When a neutral vacancy on the Ti sublattice in tetragonal Ti2Ru3Ga (P4/mmm, no. 123) (24-atom supercell, referenced to the pure elements) is calculated with PBEsol, the E_f is 5.1 eV.

We ran WC on a neutral Hf vacancy in HfTi5C3N3 (P4mm) (48-atom cell, from the pure elements) (remark: doubtful: it includes the strain energy of another functional's geometry) and found that its E_f is 6.7 eV.

When a neutral Be vacancy in RbBe2F5 (C2) (32-atom cell, from the pure elements) is calculated with r2SCAN+rVV10, the E_f is 12.1 eV.

When a neutral vacancy on the Te sublattice in monoclinic CdHg2STe2 (C2, no. 5) (24-atom supercell, referenced to the pure elements) is calculated with r2SCAN+D4 (remark: doubtful: it includes the strain energy of another functional's geometry), the E_f is 1.5 eV.

When a neutral Li interstitial defect in triclinic InHS (P-1, no. 2) (24-atom supercell, referenced to the pure elements) is calculated with HSE06+D3(BJ) (remark: doubtful: it includes the strain energy of another functional's geometry), the E_f is -0.6 eV.

We ran r²SCAN on a neutral vacancy on the Cl sublattice (next to 1 Mn) in tetragonal Cs2CuMnCl6 (I4/mmm, no. 139) (30-atom supercell, referenced to the pure elements) (remark: doubtful) and found that its E_f is 1.5 eV.

We ran PET-OMat-S (machine-learned potential) on a neutral vacancy on the Ta sublattice in trigonal TaNbC (P3m1, no. 156) (27-atom supercell, referenced to the pure elements) and found that its E_f is 4.3 eV.

When a neutral vacancy on the Sb sublattice (site 1 of 5) in triclinic BiSb5Se6Te3 (P1, no. 1) (30-atom supercell, referenced to the pure elements) is calculated with r2SCAN+D3(BJ), the E_f is 1.7 eV.

We ran r²SCAN on a neutral vacancy on the Mg sublattice (site 3 of 5) in tetragonal Mg14AgIn (P4/mmm, no. 123) (32-atom supercell, referenced to the pure elements) and found that its E_f is 0.7 eV.

When a neutral Se vacancy (next to 3 Bi and 3 Sr) in Sr3Bi2Se6 (R-3m) (33-atom cell, from the pure elements) is calculated with PET-OMat-S+D3(BJ) (machine-learned potential), the E_f is 2.9 eV.

When a neutral La self-interstitial in rhombohedral La2Co2Si (R-3m, no. 166) (35-atom supercell, referenced to the pure elements) is calculated with HSE06 (remark: doubtful: it includes the strain energy of another functional's geometry), the E_f is 1.2 eV.

We ran PBEsol on a neutral Zn-on-La antisite in LaAg2Zn (R-3m) (32-atom cell, from the pure elements) and found that its E_f is 1.9 eV.

We ran r2SCAN+SOC on a neutral vacancy on the vanadium sublattice in orthorhombic TaVB3 (Cmcm, no. 63) (50-atom supercell, referenced to the pure elements) (remark: doubtful: it includes the strain energy of another functional's geometry) and found that its E_f is 3.6 eV.

We ran PBEsol on a neutral Ga self-interstitial in tetragonal Ga2Sn2Bi (I4/mmm, no. 139) (25-atom supercell, referenced to the pure elements) and found that its E_f is 0.0 eV.

When a neutral vacancy on the S sublattice (next to 1 Cu, 2 Ni and 1 S) in rhombohedral Ni3CuS8 (R-3, no. 148) (24-atom supercell, referenced to the pure elements) is calculated with PBEsol, the E_f is 1.1 eV.

When a neutral vacancy on the S sublattice in tetragonal Ca4Sb2S (I-42d, no. 122) (28-atom supercell, referenced to the pure elements) is calculated with MACE-MPA-0 (machine-learned potential), the E_f is 4.2 eV.